DFT results

r2SCAN gives Br substituting for Te (next to 3 Bi) in a sheet of BiSbSeTe2 (7.14% Br) (remark: doubtful) a work function of 4.00 eV.
HSE06 predicts that the (11-20) surface of Ti3InS6 in R-3 (11.6 Å film) has a work function of 5.07 eV.